Simulation summary

Calculations on a CuInP2S6-type monolayer of CuInP2Se6 (at -1% biaxial strain, in a form with the mobile ion in the middle plane, moved towards the other metal, on the polar form's lattice) with DFT-r2SCAN (remark: not checked against measurements) yield an energy relative to the polar phase of 110.45 meV per 10-atom cell.